Computed values

[DFT (PBE)] Al₃Ga₃As₄Sb₂ (010) (Cm, #8), d_slab = 18.8 Å: surface energy = 0.64 J m-2
[DFT (PBEsol)] cesium tin(IV) iodide (111) (Fm3̄m, #225), d_slab = 20.9 Å (remark: doubtful: it includes the strain energy of another functional's geometry): surface energy = 0.06 J m-2
[DFT (PBEsol)] trigonal Te (P3121), (0001) surface, 4.0 Å film: surface energy = 0.62 J m-2
[DFT (PBE)] ZrNbN₂ (112̄0) (P6̄m2, #187), d_slab = 7.7 Å: surface energy = 2.34 J m-2
[PET-OMat-S (machine-learned potential)] CdSnSb₂ (112̄0) (R3m, #160), d_slab = 6.9 Å: surface energy = 0.32 J m-2
[DFT (PBEsol)] HgZnSeTe (112̄0) (P3m1, #156), d_slab = 4.3 Å: surface energy = 0.12 J m-2
[MACE-MPA-0+D3(BJ) (machine-learned potential)] monoclinic lanthanum niobate (010), d_slab = 5.7 Å: surface energy = 1.12 J m-2
[AM05] HfNF (F-43m), (110) surface, 16.3 Å film (remark: doubtful: it includes the strain energy of another functional's geometry): surface energy = 1.10 J m-2
[PET-MAD-S 1.6 (machine-learned potential)] Cd₅SSe₂Te₂ (112̄0) (R3m, #160), d_slab = 4.5 Å: surface energy = 0.26 J m-2
[r2SCAN meta-GGA] palladium (111), d_slab = 6.7 Å (remark: doubtful: it includes the strain energy of another functional's geometry): surface energy = 1.54 J m-2 [measured: Pd (fcc, Fm-3m): mean surface energy = 2.1 J/m²]
[PET-OMAD-S (machine-learned potential)] CoNiGe₂ (010) (Pmc2₁, #26), d_slab = 17.6 Å: surface energy = 2.12 J m-2
[MEAM (force field)] Fe₂Mn (001) (I4/mmm, #139), d_slab = 10.6 Å: surface energy = 2.30 J m-2
[MACE-MPA-0 (machine-learned potential)] NiPt (112̄0) (P6̄m2, #187), d_slab = 5.4 Å: surface energy = 1.86 J m-2
[DFT (PBEsol)] VCoSi (110) (F4̄3m, #216), d_slab = 7.7 Å (remark: doubtful: it includes the strain energy of another functional's geometry): surface energy = 2.94 J m-2
[DFT (PBE)] YIn₂N₃ (101̄0) (P3̄m1, #164), d_slab = 8.9 Å: surface energy = 2.15 J m-2
[PET-OMAD-S (machine-learned potential)] vacancy-ordered double perovskite rubidium hexachloropalladate (111), d_slab = 17.1 Å: surface energy = 0.07 J m-2
[r2SCAN meta-GGA] Al₅GaSb₆ (010) (Cm, #8), d_slab = 19.8 Å: surface energy = 0.67 J m-2
[DFT (PBEsol)] W₂MoGe₃Si₃ (010) (Cm, #8), d_slab = 9.3 Å (remark: doubtful: it includes the strain energy of another functional's geometry): surface energy = 2.23 J m-2
[MACE-MPA-0 (machine-learned potential)] AlCu (101̄1) (R3̄m, #166), d_slab = 4.8 Å: surface energy = 0.94 J m-2
[DFT (PBE)] TaWMo (010) (Fmm2, #42), d_slab = 6.9 Å: surface energy = 2.90 J m-2
[DFT (PBE)] Fe₂Ni (110) (I4/mmm, #139), d_slab = 3.5 Å: surface energy = 2.28 J m-2
[WC] VWGe2Si2 (Cmmm), (010) surface, 8.0 Å film (remark: doubtful: it includes the strain energy of another functional's geometry): surface energy = 1.92 J m-2
[DFT (PBEsol)] Co2Cu (C2/m), (001) surface, 11.3 Å film (remark: doubtful: it includes the strain energy of another functional's geometry): surface energy = 2.23 J m-2
[MACE-MPA-0 (machine-learned potential)] RhCo (100) (C2/m, #12), d_slab = 4.2 Å: surface energy = 1.88 J m-2